clean MgO(100), etch step *MgF + HF(g) → *MgF-F + H (on 1 O) (HF splitting its H-F bond; once the site has reacted with 1 HF), 1.41 nm² cell by rev-vdW-DF2//r²SCAN+rVV10 (remark: not checked against measurements) => adsorption energy E_ads before reaction (negative = exothermic) -1.16 eV
amorphous In-Ga-Zn oxide (In:Ga:Zn = 2:2:1), In atom (bonded to 5 O; to 6 O without the defect; 3.60 Å from the defect) at interstitial H (charge +1; as a hydroxyl; nearest metals In at 2.4 Å, In at 2.6 Å, Ga at 2.7 Å, In at 3.1 Å and In at 3.3 Å) by LAK on r²SCAN geometries (remark: such values missed their lab check, which had only other elements; a learned potential made the glass; includes a lasting rearrangement of the glass; the sign means little, as η is near 1) => quadrupole coupling constant C_Q of ¹¹⁵In 252 MHz
SiF₂I_ad → SiF₂_ad + I_ad on IrSi (011) (Si-terminated, axes b < a < c) by harmonic transition-state theory on rev-vdW-DF2 (remark: this method missed its lab check on barriers) => lg(k_fwd/s⁻¹) at 200 °C 11.8, lg(k_fwd/s⁻¹) at 300 °C 11.9, lg(k_fwd/s⁻¹) at 400 °C 12.0, base-10 logarithm of the per-site reverse rate constant in s⁻¹ at 300 °C and unit coverages 7.1
NH(ads) on Pt(111), 1.29 nm² cell by r²SCAN+rVV10//rev-vdW-DF2 (remark: the surface itself rearranges; at best metastable in rev-vdW-DF2) => E_form per adsorbate (mean, 14.0 nm⁻², reference states NH₃(g), H₂(g)) 1.72 eV
amorphous Ga2O3, Ga atom (neighbours O at 1.82, 1.85, 1.88 and 1.88 Å; nearest metal Ga at 2.90 Å; 3.18 Å from the defect) at an O vacancy holding one H (charge 0; as H on metal; the missing O was bonded to 3 Ga; nearest metals Ga at 1.8 Å, Ga at 1.8 Å, Ga at 2.5 Å, Ga at 3.1 Å and Ga at 3.4 Å) by HSE06 on r²SCAN geometries (remark: not checked against measurements; a learned potential made the glass; this method's Ga and In couplings were 30 to 70% too small in two measured radicals; the isotropic part lacks core polarization; this form is never the stable one in HSE06) => ⁶⁹Ga Fermi-contact hyperfine constant 84.0 MHz, ⁶⁹Ga principal HFCC (smallest in magnitude) 80.0 MHz, gallium-69 principal hyperfine parameter A of intermediate magnitude 81.0 MHz, largest-magnitude principal value of the ⁶⁹Ga hyperfine tensor 92.0 MHz
amorphous In2O3, In atom (bonded to 5 O; 2.92 Å from the defect) at an O vacancy holding one H (charge -1; as H on metal; the missing O was bonded to 3 In; nearest metals In at 1.8 Å, In at 1.9 Å, In at 2.2 Å, In at 3.5 Å and In at 3.5 Å) by r²SCAN (remark: such values missed their lab check, which had only other elements; a learned potential made the glass; it may ionize in a larger cell; metals trap two of the electrons, and in HSE06 such forms are almost never as stable as charge +1) => quadrupole coupling constant C_Q of ¹¹⁵In -241 MHz, quadrupole asymmetry parameter η 0.49
aqueous cleavage of the In-O bond of In(OH)2(H2O)-OGa(OH)2(H2O) (a cluster model of an oxide of In, Ga, Zn or Sn, such as IGZO or ITO) by HF with H3O⁺, 3 further explicit waters, etchant at 1 mol/L, its parts already together, an alternative to the lowest path found, a path on which the metal first binds the new group by PBE0-D3(BJ)/SMD//B3LYP-D4 (remark: this method missed its lab check; the metal has fewer neighbors than in many solids, so may react far more easily than its film; the metal may hold too few waters; ωB97M-V's barriers on metals are below measured ones; forms with a further bridge, which can be much lower, were left out) => Δ‡G at 25 °C (greatest increase from the reactants or any preceding local minimum) 47.1 kJ/mol
substitutional Zr_Hf defect at the (010) 180° domain wall of Pca2_1 HfO₂, with the tetragonal pattern reversed and the polar layers in register, which is locally Pbca, charge 0, defect at (0, 0, 0) of the non-polar parent's cell, one defect per 53 Å² of wall, wall moving with oxygen staying in its cation tetrahedron by LDA on r²SCAN+rVV10 geometries (remark: not checked against measurements) => Ea for the wall step through the defect, easier direction 1.968 eV, energy barrier for the domain wall to step through the defect in the harder direction 1.975 eV, ΔE_barrier for the DW to pass the defect, overall, easier direction 1.975 eV, overall energy barrier for the domain wall to pass the defect, harder direction 1.975 eV, activation energy for motion of an equal area of pristine domain wall 1.975 eV
H₂ on Ni/Si-terminated NiSi(111) in the presence of preadsorbed silicon (10.4 × 10¹⁴ atoms/cm²), 1.16 nm² cell by optB88-vdW//rev-vdW-DF2 (remark: the same calculation in rev-vdW-DF2 missed its lab check on clean surfaces) => surface binding energy of the adsorbate, Eb (negative if bound) -0.09 eV, adsorption energy penalty vs. the clean surface (positive = weaker binding) -0.01 eV
Si(100)-(2×1) surface with every surface dimer terminated by one F per atom, etch step (*O)2(*SiF)SiF + F(g) → (*O)(*SiF)SiF2 + *O• (F• breaking the Si-O back bond, from the Si side; O inserted in two of its back bonds), 1.18 nm² cell by RPBE//r²SCAN+rVV10 (remark: r2SCAN+rVV10 missed its lab check on barriers; a barrierless path may exist; its electronic state is in doubt; other bonds change too; semilocal DFT tends to lower or remove radicals' barriers; the saddle covers only a later part of the step; the saddle covers only part of the step) => Ea,rev 1.37 eV
the reaction CHCHC* → CHC* + CH* on Ru(10-11) by rev-vdW-DF2 => breaking C–C bond length in the transition state 1.81 Å, absolute value of the transition-state imaginary frequency, frozen slab 344 1/cm, Q_ads^TS (Bader, net) -1.09 e, zero-point energy correction to the forward activation energy -0.08 eV
diamond-cubic germanium (space group Fd3̄m), Ti at an interstitial site by r²SCAN => nearest-neighbour distance dNN of Ti (neighbour: Ge), charge +2 2.56 Å, nearest-neighbour distance dNN of Ti (neighbour: Ge), charge +1 2.56 Å
gaseous Ti(OEt), name: ethoxotitanium by ωB97M-V//ωB97X-D3(BJ) (remark: a ground state's spin is unsure) => cation relaxation energy (E_relaxed − E_neutral geometry) -0.20 eV, energy of the optimised anion relative to the vertically formed anion -0.06 eV
bare Cu(111), trimethylaluminium adsorbed on a full inhibitor layer of acetic acid (bound by AcOH → C2H3O2* + ½ H2; 6.7 per nm²), 1.48 nm² cell, gas at 10 Pa by transition-state theory on r²SCAN+rVV10 (remark: not checked against measurements; with estimated vibrations) => log10 θeq of the intact molecule at 250 °C, neglecting reactions -8.9
B2 RhZn by r²SCAN (remark: not checked against measurements) => Rh s-orbital share of the PDOS at EF 6 %, Rh p contribution to the projected density of states at the Fermi level 6 %, Rh d contribution to the projected density of states at the Fermi level 74 %, Zn s-orbital share of the PDOS at EF 6 %, Zn p contribution to the projected density of states at the Fermi level 6 %, Zn d contribution to the projected density of states at the Fermi level 2 %
amorphous Al₂O₃ film surface with an areal OH density of 7.2/nm², reaction nPrCOOH → C4H7O2* + H* (by O-H scission; nPrCOOH = butanoic acid), 1.11 nm² cell, gas at 10 Pa by transition-state theory on r²SCAN+rVV10 (remark: this method missed its lab check on sticking probabilities; one patch of a glass that a learned potential made; the slab has a lower form; with estimated vibrations) => log10 of the attempt frequency for reaction from the adsorbed state in s⁻¹ at 250 °C 13.1, log10 of the rate constant from the adsorbed state in s⁻¹ at 250 °C 10.6
hydroxylated monoclinic HfO2(-111), with 2.3 terminal OH and 2.3 bridging OH per nm², Si atom (bonded to H and 3 C) of intact adsorbed SiHMe3, coverage 0.76 per nm² by HSE06 ΔSCF on r²SCAN+rVV10 geometries (remark: its lab check passed, but had no case like this) => silicon 2p3/2 ionisation energy referred to the adsorbate-free surface's vacuum level after calibration against a single measured line 105.83 eV
O₃(ads) on dehydrated amorphous SiO₂, 1.4 free OH per 100 Å², strained Si exposed, coverage 0.69 per nm², intact by r²SCAN+rVV10 (remark: one small patch, and a learned potential made the glass; the surface is metastable, as it has a lower form) => surface preparation energy (distortion to the adsorption geometry) 1.43 eV, E(adsorbate in adsorbed geometry) − E(relaxed free adsorbate) 0.51 eV, interaction energy of the strained adsorbate and surface in the distortion/interaction analysis -2.66 eV, nonlocal dispersion component of E_ads -0.15 eV, adsorption-induced change in zero-point energy 0.05 eV, highest harmonic vibrational frequency of the adsorbate 1281 1/cm
the gas-phase dissociative ionization e⁻ + MgCl(NHMe) → MgCl⁺ + NHMe + 2 e⁻ by CCSD(T)//ωB97X-D3(BJ) (remark: not checked against measurements) => thermochemical threshold at 0 K 10.91 eV
bare (0001) face of beta-Si₃N₄, C atom (bonded to O, and to N and Si of the surface) of intact adsorbed CO, coverage 0.67 per nm² by r²SCAN ΔSCF on r²SCAN+rVV10 geometries (remark: its lab check passed, but had no case like this; the surface is metastable, as it has a lower form; less sure, as electrons probably drifted into a level that the hole pulls down) => carbon 1s ionisation energy referred to the adsorbate-free surface's vacuum level after calibration against a single measured line 292.88 eV
monoclinic zirconia, substitutional La on the Zr site, charge 0, spin 1/2, about C1 symmetry, nucleus: Zr with 7 O at 2.03 to 2.33 Å, 3.93 Å from the atom with the most spin by DD-PBE0 on HSE06 geometries (remark: a lower, rearranged state exists; the isotropic part is numerically unsure by about 3 MHz; the isotropic part lacks core polarization) => a_iso(⁹¹Zr) -6.05 MHz
reactant complex for HfCl₄ + B(OH)(OSiH₃)₂ → Hf(OB(OSiH₃)₂)Cl₃ + HCl in the gas phase, singlet; second reactant: a molecular model of boron's hydroxyl; surface modeled: silica by ωB97X-D3(BJ) => interatomic distance R(Hf-Cl) for the bond cleaved during the reaction 2.36 Å, Hf-Cl Mayer bond order (bond broken by the reaction) 1.03, interatomic distance R(H-O) for the bond cleaved during the reaction 0.97 Å, H-O Mayer bond order (bond broken by the reaction) 0.86, Hf–O distance (bond formed in the reaction) 2.32 Å, bond order (Mayer) of the Hf–O bond formed on going from reactants to products 0.30
CrB-type tantalum monoboride, averaged over orientations, single crystal with fully diffuse surfaces by PBEsol + a Boltzmann size-effect model (remark: not checked against measurements; its bulk resistivity comes from a calculation that missed its lab check) => 295 K resistivity of a square nanowire, 5 nm × 5 nm cross-section 37.4 uOhm cm, 295 K resistivity of a square nanowire, 10 nm × 10 nm cross-section 23.1 uOhm cm, 295 K resistivity of a square nanowire, 20 nm × 20 nm cross-section 15.7 uOhm cm, 295 K resistivity of a square nanowire, 50 nm × 50 nm cross-section 11.3 uOhm cm
IGZO (InGaZnO₄) (space group P2/m), complex of substitutional Li on the Zn site and an O monovacancy, with its cations ordered, in its lowest form at each charge by HSE06 (remark: a charge isn't stable at this strain; not checked against measurements) => formation energy at +2% (001) biaxial strain relative to the unstrained crystal, charge state -1, Fermi level at the valence band maximum -54 meV
an isolated pair of neutral Ca and Sn atoms, lowest electronic state found, relative to the separate atoms by scalar-relativistic MP2 (remark: not checked against measurements) => interaction energy at a separation of 2.2 Å 2.012 eV, interaction energy at a separation of 2.4 Å 0.297 eV, interaction energy at a separation of 2.6 Å -0.588 eV
ferroelectric lithium tantalate (space group R3c), substitutional Hf on the Li site by HSE06 => spectral width of the emission at room temperature (h⁺ capture, initial q = +2) 0.71 eV
a (100) superlattice of rutile TiO2 and GeO2, 2 and 2 cation planes in turn, stress-free, space group Pmn21, the ideal rutile cell's axes by LDA (remark: the same calculation in r2SCAN+rVV10 missed its lab check; undoped rutile TiO2 comes out much too soft) => soft-mode frequency along the a axis 269 1/cm, b-axis soft-mode frequency 238 1/cm, ω_soft (E ∥ c) 114 1/cm, soft-mode share of the a-axis lattice permittivity 0.59, soft-mode dielectric strength normalised to the sum over all polar phonons (E ∥ b) 0.50, relative weight of the soft mode in the phonon part of the permittivity (E ∥ c) 0.58
gas-phase negative ion formation via e⁻ + NbF₂Cl₂ → NbF₂Cl⁻ + Cl by ωB97M-V//ωB97X-D3(BJ) (remark: not checked against measurements; a ground state's spin is unsure) => thermochemical threshold at 0 K 2.76 eV
HfCl₄ on unpassivated RuAl(110), coverage 1.00 per nm², intact by r²SCAN+rVV10 (remark: at best metastable, as a reacted form is lower in r2SCAN+rVV10) => q_ads (Bader, net) -0.70 e, work function shift upon adsorption -0.01 eV
the gas-phase reaction Mo(OtBu)4 → Mo(OH)(OtBu)3 + Me2C=CH2 by r²SCAN-D4//PBE0-D3(BJ) (remark: not checked against measurements; a ground state's spin is unsure) => reaction enthalpy at 298 K 65.5 kJ/mol
gas-phase dissociative ionization e⁻ + AlF3(SMe2) → AlF2(SMe2) + F⁺ + 2 e⁻ by CCSD(T)//ωB97X-D3(BJ) (remark: not checked against measurements) => thermochemical threshold at 0 K 24.41 eV
amorphous oxide of Ga and Zn in the atomic ratio 2:1, Ga atom (neighbours O at 1.84, 1.85, 1.88 and 1.90 Å; nearest metal Ga at 3.19 Å; 4.5 Å from the defect) at an O vacancy (charge +1; the missing O was bonded to 2 Ga and 1 Zn; nearest metals Ga at 1.5 Å, Zn at 2.3 Å, Ga at 2.4 Å, Ga at 3.0 Å and Ga at 3.1 Å) by r²SCAN (remark: not checked against measurements; a learned potential made the glass; this method's Ga and In couplings were 30 to 70% too small in two measured radicals; the isotropic part lacks core polarization; this form is never the stable one in HSE06) => ⁶⁹Ga Fermi-contact hyperfine constant 63.2 MHz, ⁶⁹Ga principal HFCC (smallest in magnitude) 60.3 MHz, gallium-69 principal hyperfine parameter A of intermediate magnitude 60.5 MHz, largest-magnitude principal value of the ⁶⁹Ga hyperfine tensor 68.8 MHz